Task: estimate the r2SCAN+rVV10 result for Cr2S2IBr (Pmm2, No. 25) (at T = 300 K).
Answer: κ_lat (a axis) 14 W m-1 K-1, κ_lat (b axis) 8.9 W m-1 K-1 and κ_lat (c axis) 0.74 W m-1 K-1